DFT results

crystal  symmetry  system  functional  remark  net magnetic moment μ [μB per atom]
monoclinic YFeF6  C2/m, #12  -  r2SCAN meta-GGA  -  0.62
Fe8Pt6CoPd  P-1  -  HSE06 hybrid DFT  -  1.95
monoclinic NiSiO3  C2/c, #15  (001)-oriented surface, film 7.3 angstroms in thickness  BEEF-vdW  -  0.40
CrB-type MnB  -  (001)-oriented surface, film 4.4 angstroms in thickness  r2SCAN+rVV10  -  1.21
Ni2AuZn  -  slab cut parallel to the (100) plane, thickness ≈ 8 Å, indices referred to the ordered cell, Pt substituted for the outermost Au  DFT (PBEsol)  doubtful  0.10
Co3Al  Fm-3m  -  DFT-LDA  -  0.92
W2CoNi  C2/m  (010) surface, 6.9 Å film  r2SCAN meta-GGA  -  0.37
tetragonal SrMnRhGe2  I-4m2, #119  (100)-oriented surface, film 4.1 angstroms in thickness  r2SCAN meta-GGA  -  0.80
Fe4Pt5  I4/mmm  (110) surface, 5.7 Å film  DFT (PBEsol)  -  1.60
tetragonal Ti4Fe5Ga  P4/mmm, #123  (110)-oriented surface, film 4.1 angstroms in thickness  DFT (PBEsol)  doubtful  0.43
rhombohedral MnIr2Al4  R-3m, #166  (0001)-oriented surface, film 13.4 angstroms in thickness  r2SCAN meta-GGA  -  0.46
rhombohedral Mo4CoGaSe2S6  R3m, #160  -  DFT (PBEsol)  -  0.13
hexagonal Mg2MnNi3  P63/mmc, #194  -  HISS  -  0.77
Mn2NiAl3  P4/mmm  (101) surface, 8.0 Å film  optB86b-vdW  -  0.91
Gd2O3  -  slab cut parallel to the (0001) plane, ~12 Å thick, outermost O replaced by S  LDA (VWN)  -  2.80
rhombohedral CoSnO3  R-3, #148  -  PBEsol+U  -  0.60